First-principles data

gaseous SO2⁻, doublet, anion of: sulfur dioxide; ωB97X-D3(BJ); Hirshfeld partial charge on sulfur: -0.03 e; Hirshfeld charge on each O atom: -0.49 e; Hirshfeld atomic spin population of sulfur: 0.55; Hirshfeld spin density on each oxygen atom: 0.22
gaseous SOF2, name: thionyl fluoride; ωB97X-D3(BJ); Hirshfeld partial charge on sulfur: 0.49 e; Hirshfeld partial charge on oxygen: -0.27 e; Hirshfeld charge on each F atom: -0.11 e